Computed values

compound	space group	case	functional	remark	ballistic conductance per width (Fermi level shifted by -0.2 eV) [G₀/nm]	ballistic conductance per width (Fermi level shifted by -0.1 eV) [G₀/nm]	ballistic conductance per width (Fermi level shifted by +0.1 eV) [G₀/nm]	ballistic conductance per width (Fermi level shifted by +0.2 eV) [G₀/nm]
IrAl	Pm-3m, cubic	self-supporting film (orientation (111), thickness 1.12 nm), conduction along [1-21] at 300 K, 13 layers of atoms, each face ending in aluminum	PBEsol on rescaled r2SCAN geometries	not checked against measurements	9.61	8.86	7.30	7.14